HSE06 predicts that trigonal RbKPaCl6 (P-31c, #163) has a calculated min. direct gap of 3.48 eV.
r2SCAN predicts that orthorhombic Cu3Ag (Pmma, #51) (remark: metallic, and in good metals electrons carry most of the heat) has an electronic thermal conductivity κe at 300 K estimated using the Wiedemann-Franz law of 310 W/m-K, a B/G of 3.24, a longitudinal elastic wave velocity (vl) of 4.57 km/s, a S-wave velocity VS of 2.14 km/s, an average sound velocity of 2.40 km/s, a Debye temperature (ΘD) of 305 K and a κph,min of 0.89 W/m-K.
r2SCAN gives tetragonal Sc2MgPt4In (P4/mmm, #123) a N(EF) with SOC of 0.49 per eV per atom.
r2SCAN predicts that monoclinic PdAu2Sn2Sb2 (C2/m, #12) has a calculated band-gap energy of 0.00 eV.